When $\mathrm{Cd_{Al}}$ in 2H-aluminum nitride (charge state -1, free-carrier scattering neglected, defect concentration 1 × 10²⁰ cm⁻³, directionally averaged) is calculated with HSE06 (partly with r2SCAN force constants) + T-matrix and Boltzmann transport (remark: the same calculation in r2SCAN missed its lab check on dopants that give free carriers; the defect's scattering is probably a little low; from a small supercell, whose images affect the defect strongly), the lattice thermal conductivity suppression (1 − κ$_{L}$/κ$_{L}$,0) at room temperature is 61 % and the 300 K thermal resistivity rise due to defects is 4.7 m K/kW.
When $\mathrm{O_{As}}$ in zincblende gallium arsenide (F$\bar{4}$3m) (1E20 defects/cm3 of charge -1, O relaxes away from the ideal site, phonon scattering by carriers not included) is calculated with r2SCAN + T-matrix and Boltzmann transport (remark: this method missed its lab check on dopants that give free carriers; the defect's scattering is probably a little low; rough, as a distortion around the defect is nearly unstable), the lattice thermal conductivity suppression (1 − κ$_{L}$/κ$_{L}$,0) at room temperature is 66 % and the 300 K thermal resistivity rise due to defects is 46 m K/kW.
We ran HSE06 (partly with r2SCAN force constants) + T-matrix and Boltzmann transport on $\mathrm{Li_{Ga}}$ in hexagonal gallium nitride (charge state -2, free-carrier scattering neglected, defect concentration 1 × 10²⁰ cm⁻³, directionally averaged) (remark: the same calculation in r2SCAN missed its lab check on dopants that give free carriers; the defect's scattering is probably a little low) and found that its lattice thermal conductivity suppression (1 − κ$_{L}$/κ$_{L}$,0) at room temperature is 43 % and its 300 K thermal resistivity rise due to defects is 3.2 m K/kW.
We ran PBEsol (partly with r2SCAN force constants) + T-matrix and Boltzmann transport on $\mathrm{Li_{Al}}$ in α-alumina (R$\bar{3}$c) (charge state -2, free-carrier scattering neglected, defect concentration 1 × 10²⁰ cm⁻³, directionally averaged) (remark: the same calculation in r2SCAN missed its lab check on dopants that give free carriers; the defect's scattering is probably a little low) and found that its lattice thermal conductivity suppression (1 − κ$_{L}$/κ$_{L}$,0) at room temperature is 11 % and its 300 K thermal resistivity rise due to defects is 3.2 m K/kW.
We ran HSE06 (partly with r2SCAN force constants) + T-matrix and Boltzmann transport on $\mathrm{Mg_{B}}$ in c-boron arsenide (q = -1, n$_{def}$ = 1 × 10²⁰ cm⁻³, no scattering by free carriers) (remark: the same calculation in r2SCAN missed its lab check on dopants that give free carriers) and found that its lattice thermal conductivity suppression (1 − κ$_{L}$/κ$_{L}$,0) at room temperature is 92 % and its 300 K thermal resistivity rise due to defects is 6.8 m K/kW.
When $\mathrm{Si_{i}}$ in diamond-cubic germanium (neutral defects at 1e20 cm⁻³) is calculated with PBEsol (partly with r2SCAN force constants) + T-matrix and Boltzmann transport (remark: the same calculation in r2SCAN missed its lab check; from a small supercell, whose images affect the defect strongly; the host's gap nearly or wholly closes in this functional), the lattice thermal conductivity suppression (1 − κ$_{L}$/κ$_{L}$,0) at room temperature is 44 % and the 300 K thermal resistivity rise due to defects is 16 m K/kW.
We ran PBEsol (partly with r2SCAN force constants) + T-matrix and Boltzmann transport on $\mathrm{Si_{C}}$ in cubic diamond (carbon) (neutral defects at 1e20 cm⁻³) (remark: the same calculation in r2SCAN missed its lab check) and found that its lattice thermal conductivity suppression (1 − κ$_{L}$/κ$_{L}$,0) at room temperature is 60 % and its 300 K thermal resistivity rise due to defects is 0.65 m K/kW.
We ran PBEsol (partly with r2SCAN force constants) + T-matrix and Boltzmann transport on $\mathrm{F_{P}}$ in B3 aluminum phosphide (charge state 0, off-center F resembling a vacancy-interstitial pair, defect density 1e20 cm⁻³) (remark: the same calculation in r2SCAN missed its lab check) and found that its lattice thermal conductivity suppression (1 − κ$_{L}$/κ$_{L}$,0) at room temperature is 58 % and its 300 K thermal resistivity rise due to defects is 17 m K/kW.
When $\mathrm{Zr_{B}}$ in zincblende boron phosphide (F$\bar{4}$3m) (1E20 defects/cm3 of charge +1, Zr relaxes away from the ideal site, phonon scattering by carriers not included) is calculated with r2SCAN + T-matrix and Boltzmann transport (remark: this method missed its lab check on dopants that give free carriers), the lattice thermal conductivity suppression (1 − κ$_{L}$/κ$_{L}$,0) at room temperature is 74 % and the 300 K thermal resistivity rise due to defects is 6.1 m K/kW.
When $\mathrm{H_{i}}$ in bixbyite indium oxide (Ia$\bar{3}$) (q = +1, n$_{def}$ = 1 × 10²⁰ cm⁻³, no scattering by free carriers) is calculated with PBEsol (partly with r2SCAN force constants) + T-matrix and Boltzmann transport (remark: the same calculation in r2SCAN missed its lab check on dopants that give free carriers; the defect's scattering is probably a little low), the lattice thermal conductivity suppression (1 − κ$_{L}$/κ$_{L}$,0) at room temperature is 5.2 % and the 300 K thermal resistivity rise due to defects is 4.3 m K/kW.
When $\mathrm{Mg_{i}}$ in ZnInGaO$_{4}$ (indium gallium zinc oxide) (R3m) (ordered structure, charge state +2, phonon-carrier scattering neglected, defect concentration 1×10²⁰ cm⁻³, directionally averaged) is calculated with r2SCAN + T-matrix and Boltzmann transport (remark: this method missed its lab check on dopants that give free carriers; the defect's scattering is probably a little low; the real, disordered material conducts heat much less well; probably a little high, from the phonon mesh), the lattice thermal conductivity suppression (1 − κ$_{L}$/κ$_{L}$,0) at room temperature is 21 % and the 300 K thermal resistivity rise due to defects is 11 m K/kW.
We ran PBEsol (partly with r2SCAN force constants) + T-matrix and Boltzmann transport on $\mathrm{N_{Sb}}$ in zincblende aluminum antimonide (neutral defects at 1e20 cm⁻³) (remark: the same calculation in r2SCAN missed its lab check) and found that its lattice thermal conductivity suppression (1 − κ$_{L}$/κ$_{L}$,0) at room temperature is 47 % and its 300 K thermal resistivity rise due to defects is 22 m K/kW.
We ran HSE06 (partly with r2SCAN force constants) + T-matrix and Boltzmann transport on $\mathrm{H_{As}}$ in zincblende aluminum arsenide (F$\bar{4}$3m) (1E20 defects/cm3 of charge +2, H relaxes away from the ideal site, phonon scattering by carriers not included) (remark: the same calculation in r2SCAN missed its lab check on dopants that give free carriers; the defect's scattering is probably a little low) and found that its lattice thermal conductivity suppression (1 − κ$_{L}$/κ$_{L}$,0) at room temperature is 75 % and its 300 K thermal resistivity rise due to defects is 30 m K/kW.
When interstitial F in beta-Ga2O3 (C2/m) (charge -1, no free-carrier scattering, 1e20 defects/cm³, averaged over directions) is calculated with PBEsol (partly with r2SCAN force constants) + T-matrix and Boltzmann transport (remark: the same calculation in r2SCAN missed its lab check on dopants that give free carriers; the defect's scattering is probably a little low; probably a little high, from the phonon mesh), the lattice thermal conductivity suppression (1 − κ$_{L}$/κ$_{L}$,0) at room temperature is 13 % and the 300 K thermal resistivity rise due to defects is 9.1 m K/kW.
We ran PBEsol (partly with r2SCAN force constants) + T-matrix and Boltzmann transport on $\mathrm{Mn_{Si}}$ in 3C-silicon carbide (charge state +1, 2 unpaired electrons, free-carrier scattering neglected, defect concentration 1 × 10²⁰ cm⁻³) (remark: the same calculation in r2SCAN missed its lab check on dopants that give free carriers; the defect's scattering is probably a little low; leaves out scattering by the defect's spin or reorientation; may not be converged in the phonon mesh; from a small supercell, whose images affect the defect strongly) and found that its lattice thermal conductivity suppression (1 − κ$_{L}$/κ$_{L}$,0) at room temperature is 47 % and its 300 K thermal resistivity rise due to defects is 1.8 m K/kW.
When $\mathrm{Ti_{B}}$ in BN (boron nitride) (F$\bar{4}$3m) (q = +1, n$_{def}$ = 1 × 10²⁰ cm⁻³, no scattering by free carriers) is calculated with r2SCAN + T-matrix and Boltzmann transport (remark: this method missed its lab check on dopants that give free carriers; the defect's scattering is probably a little low), the lattice thermal conductivity suppression (1 − κ$_{L}$/κ$_{L}$,0) at room temperature is 60 % and the 300 K thermal resistivity rise due to defects is 1.9 m K/kW.